Simulation summary

At the r2SCAN level, Ag₂Cu₃Pd₆ in R-3m, no. 166 shows an average net Bader charge per Pd atom of -0.15 e, an average net Bader charge per Cu atom of 0.23 e and an average net Bader charge per Ag atom of 0.11 e.
According to r2SCAN, Pd₂Mg₂CaGe₂ in R-3m, no. 166 has an average net Bader charge per Ca atom of 1.45 e, an average net Bader charge per Mg atom of 1.55 e, an average net Bader charge per Pd atom of -1.19 e and an average net Bader charge per Ge atom of -1.08 e.
According to r2SCAN+rVV10, Ca2MgZnBi4 in I-4m2 has a shortest Mg–Bi bond length of 2.92 Å, a shortest Zn–Bi bond length of 2.92 Å, a dNN(Bi–Bi) of 3.17 Å and a shortest Ca–Bi bond length of 3.36 Å.
According to r2SCAN, SrSeO3 in P21/m has an electron eff. mass (5° off the (100) normal) of 1.1 mₑ, a me* along b of 1.7 mₑ and a me* at 5° from c of 3.7 mₑ.
According to r2SCAN+rVV10, Y₄SiTeSe₂ in P2/m, no. 10 has a second-order elastic constant C46 of 22.2 GPa.
At the r2SCAN+U level, Na2AgCeBr6 in C2 shows a Br 4p-band center vs. VBM (occupied states) of -2.37 eV.
According to r2SCAN, SnHfRu₂ in P4/mmm, no. 123 has a Ru 4d orbital occupancy per atom of 7.5, an occupied Ru 4d band center relative to the Fermi level of -2.88 eV, a Hf 5d orbital occupancy per atom of 2.9, an occupied Hf 5d band center relative to the Fermi level of -3.45 eV, a Sn 5s orbital occupancy per atom of 1.2 and an occupied Sn 5s band center relative to the Fermi level of -9.25 eV.
According to r2SCAN, AuKS₂ in P4/mbm, no. 127 has a r2SCAN Eg w/o SOC of 1.22 eV.
According to r2SCAN, Al₂In₃La₃ in Cmcm, no. 63 has a rigidity modulus of 36.2 GPa, a Young modulus of 90.1 GPa, a Poisson's coefficient ν of 0.25, a density ρ of 6.09 g/cm³, a B of 58.9 GPa and an AU of 0.48.
At the r2SCAN level, Rb3AcF7 in Cm shows a shortest Ac–F bond length of 2.41 Å and a shortest Rb–F bond length of 2.75 Å.
At the r2SCAN level, IrV₆Si in Pm-3, no. 200 shows a V 3d projected DOS at the Fermi level (states/eV per V atom) of 1.13, an Ir 5d projected DOS at the Fermi level (states/eV per Ir atom) of 0.34 and a Si 3p projected DOS at the Fermi level (states/eV per Si atom) of 0.17.
At the r2SCAN level, Y2Ni4AsP3 in P-4m2 shows an atomic volume of 14.6 A^3/atom.
At the r2SCAN level, AgBa₃Si₂O₈ in C2/m, no. 12 shows an Ag 4d orbital occupancy per atom of 9.5, an Ag 4d-band center vs. VBM (occupied states) of -2.84 eV, a Ba 5p orbital occupancy per atom of 5.9, a Ba 5p-band center vs. VBM (occupied states) of -10.67 eV, a Si 3p orbital occupancy per atom of 0.9 and a Si 3p-band center vs. VBM (occupied states) of -3.58 eV.
At the r2SCAN level, Ti₃La₂O₉ in C2/m, no. 12 shows a rigidity modulus of 96.7 GPa, a Young modulus of 250 GPa, a Poisson's coefficient ν of 0.29, a density ρ of 5.37 g/cm³, a B of 201 GPa and an AU of 0.07.
According to r2SCAN, K2ZrTe3O12 in R-3m has an energy separation between the two highest valence bands of 0.00 eV.
At the r2SCAN level, Nb4C2BiS in P-6m2 shows a formation energy from the elements of -0.62 eV/atom.